Calculated properties

Formula & Symmetry & System & Functional & Electron work function [eV] \\
\hline
Co$_2$ZrGe$_2$ & I4/mmm, tetragonal & (100) surface plane, 7.5 Å slab & r²SCAN-L & 4.41 \\